Calculations on an O atom (bonded to 2 In and 1 Zn at 1.98 to 2.12 Å) in a-InGaZnO₄ (low density, 4.75 g/cc) (defect-free, quenched sample 3) with HSE06 on r²SCAN geometries (remark: such values missed their lab check; a learned potential made the glass) yield a quadrupole coupling C_Q of ¹⁷O of -3.32 MHz.